DFT results

Q: What does r²SCAN+rVV10 give for a rearranged form of amorphous HfO2 with F, after adsorbing 6.7 HF per nm² (1.20 nm² cell) (remark: a rebuilt layer, which a real surface needn't reach; from a provisional projection; one patch of a glass that a learned potential made)?
A: The ⟨ICOHP⟩ of intact O–Hf backbonds, after modification, surface O with 1 added H is -3.29 eV.